PBEsol on rescaled r²SCAN geometries gives brittle cleavage on a (111) plane containing an interstitial boron layer in Ir (iridium) in Fm-3m (B areal density 3.91 nm⁻², i.e. 1 per 4 in-plane primitive cells, uncharged cell, interlayer spacing 2.22 Å at the cut) (remark: not checked against measurements) a change in the rigid work of separation per B atom (from the pure crystal's) of -0.87 eV, a peak traction (in rigid separation, estimated at r2SCAN's peak opening) of 38.3 GPa and a relative change in the peak traction (from the pure crystal's, estimated at r2SCAN's peak opening) of -14.3 %.

r²SCAN+rVV10 on r²SCAN geometries predicts that cleavage fracture on a (100) plane decorated with B_N substitutional defects in TiN (titanium(III) nitride) in Fm-3m (B at 2.79 atoms per nm² = 1 per 4 primitive cells of the plane, no net charge, fracture between atomic planes spaced 2.12 Å, Ti+N-terminated on both sides) (remark: not checked against measurements) has a change in the rigid work of separation per B atom (from the pure crystal's) of 0.13 eV, a peak traction (in rigid separation, estimated at r2SCAN's peak opening) of 33.3 GPa and a relative change in the peak traction (from the pure crystal's, estimated at r2SCAN's peak opening) of -2.0 %.